InGaZnO4 in the amorphous phase, O atom (bonded to 1 In, 1 Ga and 2 Zn; 3.07 Å from the defect) at an O vacancy (charge +2; the missing O was bonded to 1 In, 2 Ga and 1 Zn; nearest metals Ga at 2.3 Å, In at 2.4 Å, Ga at 2.5 Å, Ga at 2.8 Å and Zn at 2.9 Å) by r2SCAN (remark: not checked against measurements; a learned potential made the glass; without the cell's charged background, about 0.2 eV higher per unit of positive charge; with the core hole its sign may differ) -> initial-state ΔBE(O 1s) vs. the O mean in the defect-free film 0.81 eV, initial-state ΔBE(O 1s) vs. the same atom without the defect 0.22 eV
amorphous indium gallium oxide with an atomic In:Ga ratio of 1:1, O atom (bonded to 2 In and 1 Ga; 3.20 Å from the defect) (the lower in shift of 2 such) at an O vacancy (charge 0; the missing O was bonded to 2 In and 1 Ga; nearest metals In at 1.6 Å, In at 1.8 Å, Ga at 2.2 Å, Ga at 3.6 Å and Ga at 3.7 Å) by r2SCAN (remark: not checked against measurements; a learned potential made the glass; with the core hole its sign may differ) -> initial-state ΔBE(O 1s) vs. the O mean in the defect-free film -0.38 eV, initial-state ΔBE(O 1s) vs. the same atom without the defect -0.37 eV
a-In–Ga–Zn–O with cation ratio In:Ga:Zn = 4:1:1, O atom (bonded to 1 In, 1 Ga and 1 Zn; 3.89 Å from the defect) at interstitial H (charge +1; as a hydroxyl; nearest metals Zn at 2.5 Å, In at 2.6 Å, Ga at 2.6 Å, In at 2.7 Å and In at 3.0 Å) by r2SCAN (remark: not checked against measurements; a learned potential made the glass; without the cell's charged background, about 0.2 eV higher per unit of positive charge; with the core hole its sign may differ) -> initial-state ΔBE(O 1s) vs. the O mean in the defect-free film 0.12 eV, initial-state ΔBE(O 1s) vs. the same atom without the defect 0.14 eV
amorphous indium zinc oxide with an atomic In:Zn ratio of 1:2, O atom (bonded to 1 In and 3 Zn; 3.59 Å from the defect) at an O vacancy holding two H (charge +2; as one H on metal and a hydroxyl; the missing O was bonded to 2 In and 2 Zn; nearest metals Zn at 2.0 Å, In at 2.1 Å, In at 2.6 Å, Zn at 3.0 Å and Zn at 3.0 Å) by r2SCAN (remark: not checked against measurements; a learned potential made the glass; without the cell's charged background, about 0.2 eV higher per unit of positive charge; with the core hole its sign may differ) -> initial-state ΔBE(O 1s) vs. the O mean in the defect-free film 0.59 eV, initial-state ΔBE(O 1s) vs. the same atom without the defect -0.09 eV
amorphous Ga-Zn oxide (Ga:Zn = 1:2), O atom (bonded to 1 Ga and 3 Zn; 2.71 Å from the defect) at interstitial H (charge +1; as a hydroxyl; nearest metals Zn at 2.3 Å, Zn at 2.4 Å, Ga at 2.5 Å, Zn at 2.5 Å and Zn at 2.6 Å) by r2SCAN (remark: not checked against measurements; a learned potential made the glass; without the cell's charged background, about 0.2 eV higher per unit of positive charge; with the core hole its sign may differ) -> initial-state ΔBE(O 1s) vs. the O mean in the defect-free film 0.36 eV, initial-state ΔBE(O 1s) vs. the same atom without the defect 0.13 eV
amorphous In-Zn oxide (In:Zn = 1:1), O atom (of a hydroxyl; neighbours Zn at 1.97 Å (which has 4 O), Zn at 2.06 Å (4 O), Zn at 2.46 Å (5 O); H at 1.024 Å; 1.02 Å from the defect) at interstitial H (charge +1; as a hydroxyl; nearest metals Zn at 2.2 Å, Zn at 2.3 Å, In at 2.4 Å, Zn at 2.8 Å and In at 2.9 Å) by r2SCAN (remark: not checked against measurements; a learned potential made the glass; without the cell's charged background, about 0.2 eV higher per unit of positive charge; with the core hole its sign may differ) -> initial-state ΔBE(O 1s) vs. the O mean in the defect-free film 0.15 eV, initial-state ΔBE(O 1s) vs. the same atom without the defect 0.51 eV
In2O3 in the amorphous phase, O atom (bonded to 5 In; to 4 In without the defect; 3.66 Å from the defect) at interstitial H (charge +1; as a hydroxyl; nearest metals In at 2.5 Å, In at 2.6 Å, In at 2.7 Å, In at 2.7 Å and In at 2.7 Å) by r2SCAN (remark: not checked against measurements; a learned potential made the glass; without the cell's charged background, about 0.2 eV higher per unit of positive charge; with the core hole its sign may differ) -> initial-state ΔBE(O 1s) vs. the O mean in the defect-free film 0.18 eV, initial-state ΔBE(O 1s) vs. the same atom without the defect 0.08 eV
amorphous indium gallium oxide with an atomic In:Ga ratio of 2:1, O atom (bonded to 3 In; 3.74 Å from the defect) at interstitial H (charge -1; as a hydroxyl; nearest metals Ga at 2.3 Å, In at 2.6 Å, Ga at 2.7 Å, In at 3.0 Å and Ga at 3.5 Å) by r2SCAN (remark: not checked against measurements; a learned potential made the glass; it may ionize in a larger cell; metals trap two of the electrons, and in HSE06 such forms are almost never as stable as charge +1; includes a lasting rearrangement of the glass; without the cell's charged background, about 0.2 eV higher per unit of positive charge; with the core hole its sign may differ) -> initial-state ΔBE(O 1s) vs. the O mean in the defect-free film -0.57 eV, initial-state ΔBE(O 1s) vs. the same atom without the defect -0.53 eV
a-In–Ga–Zn–O with cation ratio In:Ga:Zn = 2:2:1, O atom (bonded to 4 In; 3.74 Å from the defect) at interstitial H (charge +1; as a hydroxyl; nearest metals Zn at 2.5 Å, Zn at 2.6 Å, Ga at 2.7 Å, In at 2.7 Å and In at 2.9 Å) by r2SCAN (remark: not checked against measurements; a learned potential made the glass; without the cell's charged background, about 0.2 eV higher per unit of positive charge; with the core hole its sign may differ) -> initial-state ΔBE(O 1s) vs. the O mean in the defect-free film 0.83 eV, initial-state ΔBE(O 1s) vs. the same atom without the defect 0.18 eV
a-In–Ga–Zn–O with cation ratio In:Ga:Zn = 2:1:2, O atom (bonded to 2 In and 1 Zn; 2.72 Å from the defect) at interstitial H (charge -1; as a hydroxyl; nearest metals Zn at 2.3 Å, In at 2.5 Å, Zn at 2.5 Å, In at 2.6 Å and Ga at 2.7 Å) by r2SCAN (remark: not checked against measurements; a learned potential made the glass; it may ionize in a larger cell; metals trap two of the electrons, and in HSE06 such forms are almost never as stable as charge +1; includes a lasting rearrangement of the glass; without the cell's charged background, about 0.2 eV higher per unit of positive charge; with the core hole its sign may differ) -> initial-state ΔBE(O 1s) vs. the O mean in the defect-free film -0.56 eV, initial-state ΔBE(O 1s) vs. the same atom without the defect -0.06 eV
a-In–Ga–Zn–O with cation ratio In:Ga:Zn = 5:1:6, O atom (bonded to 1 In, 1 Ga and 1 Zn; 3.40 Å from the defect) at an O vacancy (charge +2; the missing O was bonded to 2 In and 2 Zn; nearest metals In at 2.2 Å, Zn at 2.2 Å, Zn at 2.2 Å, In at 2.3 Å and Zn at 3.6 Å) by r2SCAN (remark: not checked against measurements; a learned potential made the glass; includes a lasting rearrangement of the glass; without the cell's charged background, about 0.2 eV higher per unit of positive charge; with the core hole its sign may differ) -> initial-state ΔBE(O 1s) vs. the O mean in the defect-free film -0.37 eV, initial-state ΔBE(O 1s) vs. the same atom without the defect 0.19 eV
a-In–Ga–Zn–O with cation ratio In:Ga:Zn = 1:2:1, O atom (bonded to 2 In, 1 Ga and 1 Zn; 3.15 Å from the defect) at an O vacancy holding one H (charge -1; as H on metal; the missing O was bonded to 1 In, 1 Ga and 1 Zn; nearest metals Ga at 1.7 Å, In at 2.1 Å, Zn at 2.5 Å, Ga at 2.9 Å and Ga at 3.1 Å) by r2SCAN (remark: not checked against measurements; a learned potential made the glass; it may ionize in a larger cell; metals trap two of the electrons, and in HSE06 such forms are almost never as stable as charge +1; without the cell's charged background, about 0.2 eV higher per unit of positive charge; with the core hole its sign may differ) -> initial-state ΔBE(O 1s) vs. the O mean in the defect-free film 0.07 eV, initial-state ΔBE(O 1s) vs. the same atom without the defect -0.18 eV